crystal; space group; case; method; result
tantalum lead sulfide Ta2PbS6; C2/m, monoclinic; -; DFT-PBE; N(E) within ~0.2 eV of EF 0.244 states/eV per atom
indium gallium aluminum nitride In2Ga5AlN8; Cm, monoclinic; +3% biaxial strain in the (100) plane; DFT-PBEsol; "maximum distance from N to its first-shell neighbors 2.177 Å; (100) out-of-plane strain -1.682 %"